Computed values

## BaCuBiAs (space group P4/nmm)
SevenNet-0 (machine-learned potential) results
compression modulus: 31 GPa

## Zr₂Al₂Si₂C₅ (space group No. 166)
PBEsol results
compression modulus: 199 GPa

## Pt-In-Ga compound PtIn₄Ga (space group No. 123)
r2SCAN results
compression modulus: 69 GPa

## Pt3Ag5 (space group Cmmm)
SevenNet-l3i5 (machine-learned potential) results
compression modulus: 133 GPa

## Co-Pd-Ni compound Co₃Pd₃Ni (space group No. 160)
EAM (force field) results
compression modulus: 174 GPa

## Ta-Pd compound Ta₂Pd (space group No. 129)
EAM (force field) results
compression modulus: 176 GPa

## Cs₂MnCl₄Br₂ (space group No. 139)
MACE-MPA-0 (machine-learned potential) results
compression modulus: 6 GPa

## Sr-Pd-Al compound SrPd₂Al (space group No. 194)
PBEsol results
compression modulus: 60 GPa